First-principles data

NbWO4 (space group I41md, No. 109) (on the lattice of WVO4) was studied in hybrid DFT (HSE06), where its theoretical bandgap energy equals 0.00 eV.